Computed values

- bixbyite In2O3 in Ia-3, Sn on In's site next to Zn on In's site, charge +1, spin 1/2, on the In site with 6 O at a mean 2.19 Å and the In site with 6 O at a mean 2.19 Å, about C1 symmetry, nucleus: O with 3 In at 2.17 to 2.27 Å, with the most spin: HSE06 (remark: a lower, rearranged state exists) smallest-magnitude principal value of the ¹⁷O hyperfine tensor 74.3 MHz, intermediate-magnitude principal value of the ¹⁷O hyperfine tensor 74.9 MHz, principal component of A(¹⁷O) with the largest absolute value -291 MHz, core spin-polarisation contribution to A$_{iso}$(¹⁷O) 106 MHz
- zinc-blende ZnS, Ir incorporated on the Zn sublattice ($\mathrm{Ir_{Zn}}$): HSE06 Ir–S nearest-neighbour bond length for charge +2 2.26 Å, Ir dopant offset from the lattice site at q = +2 0.07 Å, Ir–S nearest-neighbour bond length for charge +1 2.27 Å, Ir dopant offset from the lattice site at q = +1 0.01 Å, Ir–S nearest-neighbour bond length for charge 0 2.36 Å, Ir dopant offset from the lattice site at q = 0 0.02 Å
- 4H-SiC in P6$_{3}$mc, H–Sc complex ($\mathrm{H_{i}}$–$\mathrm{Sc_{Si}}$), 4H polytype, charge 0, on the Si site with 4 C at 1.88 to 1.89 Å, atom: Sc with 4 C at 2.10 to 2.16 Å, part of the defect: r2SCAN ΔSCF (remark: such values missed their lab check, which had only other elements) Sc 2p core-level shift with respect to Sc_Si in the -1 charge state 1.07 eV, initial-state contribution to the Sc 2p core-level shift relative to substitutional Sc on the Si site in charge state -1 1.11 eV, final-state component of the Sc 2p CLS (vs. Sc_Si with q = -1) -0.04 eV
- amorphous In-Ga-Zn oxide (In:Ga:Zn = 2:1:2), O atom (neighbours Ga at 1.90 Å (which has 4 O), Zn at 1.96 Å (4 O), Zn at 2.02 Å (4 O), In at 2.42 Å (5 O)), defect-free, quenched sample 7, 1 eV broadening, energy scale calibrated to ZnO's measured peak: r2SCAN with half a core hole (remark: not checked against measurements; a learned potential made the glass) O K-edge XAS peak cross-section (1st of 2 peaks) 0.95 Mb, O K-edge XANES peak height (absolute cross section, 2nd of 2 peaks) 1.29 Mb
- thermal ALD of IrSi on Si-terminated IrSi(011) (axes b < a < c) from Ir(acac)(CO)2, then Si2H6, doses: 10 Pa for 2 s then 100 Pa for 10 s, with 5 s purges, acac: acetylacetonate: a mean-field microkinetic model on r2SCAN+rVV10//rev-vdW-DF2 (worse than guessing on published processes) (remark: this model missed its lab check; growth from the precursor alone may be false; the precursor already loosens a ligand as it lands; the model has no sink for the precursor's carbon, so any that stays limits growth; saturation is unsure, as dense layers rebuild the surface; self-limited growth, off the film's composition, with solid SiO2 favoured) net growth per cycle (GPC) of Ir at 300 °C 0.88 atoms/nm², net growth per cycle (GPC) of Si at 300 °C 1.5 atoms/nm²
- molybdenum thermal ALD on Mo(110), precursor Mo(C$_{6}$H$_{6}$)$_{2}$, second reactant NH$_{3}$, third reactant H$_{2}$, doses: 10 Pa for 2 s then 100 Pa for 10 s then 100 Pa for 10 s, with 5 s purges: a mean-field microkinetic model on rev-vdW-DF2 (worse than guessing on published processes) (remark: this model missed its lab check; the model has no sink for the precursor's carbon, so any that stays limits growth; no growth of Mo, with solid MoC favoured; that may be false, as this functional puts deposition too far uphill; a gap in growth may be false, as a full layer can jam in the model) net growth per cycle (GPC) of Mo at 300 °C 0.0090 atoms/nm²
- ordered Sc$_{0.125}$Al$_{0.875}$N in Cm, Mo interstitial defect ($\mathrm{Mo_{i}}$), chemically ordered alloy: r2SCAN net atomic charge of Mo from Bader analysis, defect charge state -1 -0.54 e
- monoclinic HfO$_{2}$, Sn–C complex ($\mathrm{Sn_{Hf}}$–$\mathrm{C_{O}}$), charge +2, on the O site with 3 Hf at 2.04 to 2.14 Å, atom: O with 1 C at 1.44 Å and 2 Hf at 2.16 to 2.17 Å, 1.4 Å from the defect: r2SCAN ΔSCF (remark: such values missed their lab check) O 1s binding energy shift with respect to the corresponding site in the pristine bulk 1.80 eV, O 1s XPS chemical shift vs. the mean of all oxygen sites in the defect-free crystal 1.56 eV, O 1s BE shift due to initial-state effects, relative to the same lattice site in the pristine bulk 1.62 eV, final-state term of the O 1s CLS (referenced to the equivalent site in the defect-free bulk) 0.18 eV